First-principles data

[r²SCAN] TiMo2RuN2 [Imm2]: enthalpy of formation = -0.56 eV per atom
[PBE+rVV10L] Li2Cu2TiS4 [I-42m], m/n superlattice, m = 1, n = 1: enthalpy of formation = -0.95 eV per atom
[r²SCAN] Ru2Ni [P-3m1] (remark: doubtful: it includes the strain energy of another functional's geometry): enthalpy of formation = 0.18 eV per atom
[r²SCAN] Pb2Sn2TeSSe2 [P4/mmm], m/n superlattice, m = 3, n = 3: enthalpy of formation = -0.47 eV per atom
[PBEsol] Ag4TiSe4 [I-42m]: enthalpy of formation = -0.38 eV per atom
[PBE] cubic perovskite CsHgF3 [Pm-3m]: enthalpy of formation = -1.99 eV per atom
[PBE] tungsten digermanide (WGe2) [I4/mmm]: enthalpy of formation = 0.06 eV per atom
[PBEsol+D3(BJ)] Cs2Cd2Br3Cl3 [R-3m], 2 + 2 superlattice (remark: doubtful: it includes the strain energy of another functional's geometry): enthalpy of formation = -1.56 eV per atom
[PBEsol] WSiC2 [P6_3mc]: enthalpy of formation = 0.30 eV per atom
[rev-vdW-DF2] Sn2Ge2SSeTe2 [Pm], m/n superlattice, m = 4, n = 4: enthalpy of formation = -0.26 eV per atom
[PBEsol] In3GaAl2Sb6 [P-4m2]: enthalpy of formation = -0.08 eV per atom
[LDA] In3GaTe2S2 [P3m1] (remark: doubtful: it includes the strain energy of another functional's geometry): enthalpy of formation = -0.37 eV per atom
[PBE+D3(BJ)] GaAlAsSb [R3m] (remark: doubtful: it includes the strain energy of another functional's geometry): enthalpy of formation = -0.21 eV per atom
[r²SCAN] CuPt-ordered Ga2SbAs [R3m] (remark: doubtful: it includes the strain energy of another functional's geometry): enthalpy of formation = -0.30 eV per atom
[MACE-MPA-0 (machine-learned potential)] Cs2WBr3Cl3 [R3m], 1 + 1 superlattice: enthalpy of formation = -1.42 eV per atom
[MACE-MPA-0 (machine-learned potential)] TaNb2N3 [Cm]: enthalpy of formation = -1.09 eV per atom